Within r²SCAN, tetragonal Ta4WMn5 (space group P4/mmm) is found to have an imaginary part of the dielectric constant due to interband transitions at 0.5 eV of 19, an imaginary part of the dielectric constant due to interband transitions at 0.75 eV of 12, an imaginary part of the dielectric constant due to interband transitions at 1 eV of 17, an imaginary part of the dielectric constant due to interband transitions at 1.25 eV of 23, an imaginary part of the dielectric constant due to interband transitions at 1.5 eV of 28 and an imaginary part of the dielectric constant due to interband transitions at 2 eV of 38.
cubic NbCo4In (space group F-43m) was studied in r²SCAN, where its imaginary part of the dielectric constant due to interband transitions at 3 eV equals 20 and its imaginary part of the dielectric constant due to interband transitions at 5 eV equals 8.7.